trigonal In2PAs (No. 156) was studied in RPBE, where its lowest q = 0 optical phonon frequency ν_opt (minus sign if imaginary) equals 37.83 cm^-1. tetragonal ZrMoSe5 (No. 107) was studied in PET-MAD-S 1.6 (machine-learned potential), where its lowest q = 0 optical phonon frequency ν_opt (minus sign if imaginary) equals -44.33 cm^-1. rhombohedral ScAsSe2Te (No. 160) (fixed ScSbSe2Te cell) was studied in PBE+D3(BJ), where its lowest q = 0 optical phonon frequency ν_opt (minus sign if imaginary) equals 49.06 cm^-1. Within MACE-MPA-0 (machine-learned potential), TaCrN2 (Imm2) is found to have a lowest q = 0 optical phonon frequency ν_opt (minus sign if imaginary) of 170.6 cm^-1. Within DFT-LDA, InAl2P3 (P3m1) is found to have a lowest q = 0 optical phonon frequency ν_opt (minus sign if imaginary) of 64.18 cm^-1 and an average high-frequency dielectric constant of 9.073. Within SevenNet-0 (machine-learned potential), tetragonal TiCo2Al (No. 123) is found to have a lowest q = 0 optical phonon frequency ν_opt (minus sign if imaginary) of 109.7 cm^-1. A sheet of MoSeTe (strained +0.5% along both in-plane axes) was studied in Stillinger-Weber (force field), where its lowest q = 0 optical phonon frequency ν_opt (minus sign if imaginary) equals 136.4 cm^-1. Within rigid-ion Morse (force field), MgZn3O4 (P3m1) (+2.4% biaxial strain in the (11-20) plane, other dimensions held) is found to have a lowest q = 0 optical phonon frequency ν_opt (minus sign if imaginary) of 77.08 cm^-1. InGaSb2 (P3m1) (+3% shear strain between [11-20] and [1-100]) was studied in DFT-LDA, where its lowest q = 0 optical phonon frequency ν_opt (minus sign if imaginary) equals 30.76 cm^-1. VTaCSi (R3m) was studied in MACE-MPA-0 (machine-learned potential), where its lowest q = 0 optical phonon frequency ν_opt (minus sign if imaginary) equals 100.4 cm^-1. Within MEAM (force field), MnFeCo3Ni3 (P4mm) is found to have a lowest q = 0 optical phonon frequency ν_opt (minus sign if imaginary) of 140.6 cm^-1. Within GFN1-xTB (tight binding), trigonal GeSi2 (No. 164) (-2% isotropic strain within the (0001) plane) is found to have a lowest q = 0 optical phonon frequency ν_opt (minus sign if imaginary) of 58.57 cm^-1.